Na2Li2AgCl5 [Immm]; r2SCAN+rVV10; magnetic moment per atom 0.00 μB/atom
SrCa2N2 [P-3m1]; DD-RSH-CAM with spin-orbit coupling; calculated DD-RSH-CAM minimum direct gap minus fundamental gap 0.33 eV